Calculated properties

According to r2SCAN, Mg8NiAl15O32 (space group R-3m) has a magnetization M of 0.05 μ_B/atom.
According to r2SCAN, Ti5Rh6Al (space group Immm) (remark: the magnetic order is undecided) has a magnetization M of 0.00 μ_B/atom.